[DFT-r2SCAN] AuC₂Y₃ (P6₃/mmc): states at the Fermi level = 0.076 per eV per atom
[r2SCAN+rVV10] Cl₄F₂NpTl₂ (C2/m): volume = 25.1 Å³/atom
[r2SCAN+rVV10] GeLa₆S₃Se₂ (C2/m): mean interband ε2 from 800 to 2500 nm = 10
[r2SCAN+rVV10] BiGe₂La₆Te₃ (C2/m): resistivity times mean free path along worst axis = 60.4 ×10⁻¹⁶ Ω m²
[DFT-r2SCAN] ordered Cs₁.₅Rb₀.₅HgSn (Pm): energy above hull = 1 meV/atom, cohesive energy = 1.62 eV/atom, density = 5.12 g/cm³, formation energy with spin-orbit coupling = -0.362 eV/atom
[r2SCAN+rVV10] C₇H₆O₅ (P2₁/c): volume = 8.7 Å³/atom
[DFT-r2SCAN] CaMgSr (I4mm): reflectance (450 nm) = 50 %, reflectance (550 nm) = 64 %, reflectance (633 nm) = 73 %, reflectance (650 nm) = 73 %
[r2SCAN+rVV10] Au₃RbS₂ (P3̄m1): shear modulus = 7.4 GPa, Young's modulus = 19.8 GPa, Poisson ratio = 0.34, density = 7.77 g/cm³, hydrostatic bulk modulus = 19.6 GPa, universal anisotropy index = 0.85